diamond cubic Si (space group Fd-3m), interstitial Re, charge 0, spin 1/2, about D2 symmetry, nucleus: Si with 4 Si at 2.35 to 2.36 Å, 5.95 Å from the atom with the most spin, mean of 4 alike
functional: HSE06 hybrid DFT
remark: sensitive to the k-mesh; the isotropic part lacks core polarization
smallest-magnitude principal value of the ²⁹Si hyperfine tensor: -13.2 MHz
²⁹Si principal hyperfine coupling constant (intermediate in magnitude): -13.7 MHz
largest-magnitude principal value of the ²⁹Si hyperfine tensor: -15.8 MHz